HCOOH* → HCOO* + H* on Ru(0001) with 1.3 chd per nm², 1.59 nm² cell, chd: 1,3-cyclohexadiene
functional: optB88-vdW//rev-vdW-DF2
remark: the same calculation in rev-vdW-DF2 missed its lab check on clean surfaces' barriers; the search may have missed a lower arrangement of the layer; any barrier to entering the layer is left out
energy of the transition state relative to the gas-phase reactant: -0.65 eV